Simulation summary

Sr4WO7 (P21), (001) surface by r2SCAN => r2SCAN E_ads(H2, molecular) -0.12 eV
NaZr2CS2 (P-3m1), (0001) surface by r2SCAN => r2SCAN E_ads(H2, molecular) -0.10 eV
Ba2La12PdTe13 (R-3), (3-1-24) surface plane by r2SCAN => r2SCAN E_ads(H2, molecular) -0.17 eV
Nb14S5 (Pnma), (100) surface by r2SCAN => r2SCAN E_ads(H2, molecular) -0.46 eV
half-Heusler LiMgN, (110) surface plane by r2SCAN => r2SCAN E_ads(H2, molecular) -0.09 eV
AlZr3Ge2Te3 (Pmmn), (010) surface by r2SCAN => r2SCAN E_ads(H2, molecular) -0.31 eV
La3Ir3O11 (Pn-3), (110) surface by r2SCAN => r2SCAN E_ads(H2, molecular) -0.80 eV
Sr3VO4N (P2_1/c), (100) surface plane by r2SCAN => r2SCAN E_ads(H2, molecular) -0.14 eV
Ni2InSb (P-6m2), (11-22) surface by r2SCAN => r2SCAN E_ads(H2, molecular) -0.36 eV
Rh4Zn2SnGe (P4/mmm), (112) surface by r2SCAN => r2SCAN E_ads(H2, molecular) -0.48 eV
Y4Bi3S (R-3m), (01-18) surface plane by r2SCAN => r2SCAN E_ads(H2, molecular) -0.20 eV
LiNi2ScO4 (Cmmm), (021) surface plane by r2SCAN => r2SCAN E_ads(H2, molecular) -0.11 eV
Ti2GeSi3 (Amm2), (001) surface plane by r2SCAN => r2SCAN E_ads(H2, molecular) -0.06 eV
LiRhCdSn (R-3m), (01-12) surface plane by r2SCAN => r2SCAN E_ads(H2, molecular) -0.08 eV
Rb4W4O13 (Cmcm), (010) surface by r2SCAN => r2SCAN E_ads(H2, molecular) -0.06 eV
La2TiO5 (Pnma), (210) surface by r2SCAN => r2SCAN E_ads(H2, molecular) -0.09 eV
Cs6InAs3 (P2_1/m), (10-1) surface plane by r2SCAN => r2SCAN E_ads(H2, molecular) -0.07 eV
LiAlTa2Nb2O12 (C2/m), (201) surface plane by r2SCAN => r2SCAN E_ads(H2, molecular) -0.13 eV
Y26Ni4Co9PdSi13I25 (R3), (0001) surface plane by r2SCAN => r2SCAN E_ads(H2, molecular) -0.18 eV
Ba8Bi2O11 (P-1), (001) surface by r2SCAN => r2SCAN E_ads(H2, molecular) -0.07 eV
Ir4Ge3Sb6Se3 (R-3), (02-21) surface plane by r2SCAN => r2SCAN E_ads(H2, molecular) -0.73 eV
Mg2Zn5O7 (P21), (10-1) surface by r2SCAN => r2SCAN E_ads(H2, molecular) -0.14 eV
Pr2Co3Ge5 (Ibam), (010) surface plane by r2SCAN => r2SCAN E_ads(H2, molecular) -0.14 eV
Y7ScO12 (R-3), (21-31) surface plane by r2SCAN => r2SCAN E_ads(H2, molecular) -0.20 eV